DFT results

cubic TiW(110) [bcc (110)] on a cubic KBr(100) substrate, fit 2
functional: r2SCAN+rVV10
shortest nearest-neighbor distance across the interface: 2.72 Å
interface dipole potential: 2.72 eV

hexagonal B6 Ta2 Zr1 (space group P6/mmm, hexagonal)
functional: DFT-r2SCAN
mass per unit volume: 10.09 g/cm^3
E_hull (compound itself excluded from the hull): 30 meV atom⁻¹
E_coh: 7.35 eV per atom
density of states at the Fermi energy: 0.21 per eV per atom

P42/mnm SnO2(100) on P-3m1 SnS2(0001)
functional: r2SCAN+rVV10 with HSE06 band edges
valence band offset ΔEv (positive if lower in the substrate): -1.57 eV
conduction band offset ΔEc (positive if lower in the substrate): -0.996 eV

monoclinic Pd5B2(100) on a rhombohedral ZnPdF6(01-12) substrate
functional: r2SCAN+rVV10
shortest nearest-neighbor distance across the interface: 1.32 Å
interface dipole potential: -4.08 eV

tetragonal GeO2(100) on tetragonal AuI(001)
functional: r2SCAN+rVV10 with HSE06 band edges
valence band offset ΔEv (positive if lower in the substrate): -3.88 eV
conduction band offset ΔEc (positive if lower in the substrate): -2.23 eV

tetragonal Ti5Te4(110) on a tetragonal SnO2(101) substrate
functional: r2SCAN+rVV10 with HSE06 band edges
remark: this method failed a lab check: a barrier's change between two metals on one substrate
electron Schottky barrier: -0.276 eV
hole Schottky barrier: 3.13 eV

trigonal SrZn2As2(0001) on tetragonal HfO2(101)
functional: r2SCAN+rVV10 with HSE06 band edges
valence band offset ΔEv (positive if lower in the substrate): 3.94 eV
conduction band offset ΔEc (positive if lower in the substrate): -1.28 eV

Fm-3m Ag(111) on P-3m1 Sm2O2S(01-11), fit 2
functional: r2SCAN+rVV10
shortest nearest-neighbor distance across the interface: 2.33 Å
interface dipole potential: 1.10 eV

monoclinic ScTaO4(110) on orthorhombic GdAlO3(100)
functional: r2SCAN+rVV10 with HSE06 band edges
remark: 4f levels left out
valence band offset ΔEv (positive if lower in the substrate): 0.614 eV
conduction band offset ΔEc (positive if lower in the substrate): -0.430 eV

hexagonal MgB2(10-10) on a tetragonal CuInSe2(101) substrate
functional: r2SCAN+rVV10
remark: this method failed a lab check: work of separation
work of separation W_sep: 1.41 J/m2

AuCu3-type YIn3
functional: DFT-r2SCAN
energy liberated by reaction with solid Al: 0.00 eV per Al atom
weight gain in the first step of aluminum uptake: 0.0 %

cubic NaCl(100) on a tetragonal Zn3P2(100) substrate, fit 2
functional: r2SCAN+rVV10
work of separation W_sep: 0.453 J/m2
shortest nearest-neighbor distance across the interface: 2.52 Å
interface dipole potential: -1.37 eV